Crystal & Symmetry & Case & Functional & Remark & Result \\
\hline
ordered Ge$_{0.5}$Si$_{3.5}$C & R3m & - & DFT (PBEsol) & - & Debye temperature Θ$_D$ from the average sound velocity 572.2 K \\
ordered LaRuGe$_{0.5}$Si$_{0.5}$ & P4mm & 2 GPa & r2SCAN meta-GGA & - & volumetric strain -2.743 % \\
PdV & Pmma & under uniaxial strain of -0.75% in the [100] direction & HSE12 & - & density of electronic states g(E) within roughly 0.2 eV on either side of the Fermi level 0.844 states/eV per atom; average v$_F$ 4.074 10⁵ m/s; ΔE vs. the undeformed cell 0.259 meV/atom; axial stress under uniaxial loading (tensile positive) -1.343 GPa \\
LaLuO3 & R-3 & - & PET-MAD-S 1.6 (machine-learned potential) & - & cell volume per atom 15.4 A^3/atom \\
Pb4CdTe5 & Immm & - & DFT-LDA & doubtful: it includes the strain energy of another functional's geometry & ΔH$_f$ -0.34 eV atom⁻¹ \\
YRh2PtB & P4/mmm & - & DFT (PBEsol) & - & density of electronic states g(E) within roughly 0.2 eV on either side of the Fermi level 0.057 states/eV per atom; G$_{Hill}$ 84.93 GPa; Hill Young's modulus E$_H$ 223.6 GPa; C$_{11}$ 344.4 GPa; C$_{12}$ 137.8 GPa; C$_{13}$ 118.8 GPa \\
Sr$_4$La & R$\bar{3}$m & - & HSE06 hybrid DFT & without LO-TO splitting & highest phonon wavenumber at q = 0 (without LO–TO splitting) 102 cm⁻¹ \\
Pb5S3Te2 & I-4m2 & - & MACE-MPA-0 (machine-learned potential) & - & cell volume per atom 37.0 A^3/atom \\